First-principles data

NbB₂ in P6/mmm was studied in r²SCAN, where its bulk modulus (uniform strain with no internal relaxation) equals 297 GPa.